A free-standing 1.76 nm thick (110) film of Os2Al3 [I4/mmm] (8 atomic layers, 300 K, current along [1-1-1]) was studied in RPBE on rescaled r²SCAN geometries (remark: not checked against measurements), where its ballistic-limit G/W equals 8.08 G₀/nm, its ballistic electrical conductance divided by cross-section area equals 0.352 ×10¹⁵ S/m², its ballistic conductance per unit area relative to bulk equals 1.18 and its conductivity relative to bulk at the same constant relaxation time equals 0.759.